Computed values

[r²SCAN] gallium zinc oxide (amorphous, 2 Ga per 1 Zn), 11 O atoms (those within 4 Å of the defect) at an O vacancy (charge 0; the missing O was bonded to 3 Ga; nearest metals Ga at 1.4 Å, Ga at 1.5 Å, Ga at 2.8 Å, Ga at 3.4 Å and Ga at 3.6 Å) (remark: not checked against measurements; a learned potential made the glass; includes a lasting rearrangement of the glass): mean initial-state O 1s binding-energy shift (relative to the same atoms without the defect) = -0.27 eV